First-principles data

In/Au(100), single adatom at a close-packed step
functional: transition-state theory on PBEsol with r²SCAN+rVV10's prefactor
remark: the same calculation in r2SCAN+rVV10 missed its lab check on barriers
jump rate per path over the step edge to the lower terrace at 25 °C: 1900 s⁻¹
jump rate per path over the step edge to the lower terrace at 100 °C: 130000 s⁻¹
jump rate per path over the step edge to the lower terrace at 250 °C: 1.6e+07 s⁻¹
jump rate per path over the step edge to the lower terrace at 400 °C: 2.3e+08 s⁻¹